{"compound": "tetragonal Nb₂NiPt", "space_group": "I4/mmm", "method": "PET-OMat-S (machine-learned potential)", "remark": "without LO-TO splitting", "highest Γ-point phonon frequency [cm⁻¹]": 255}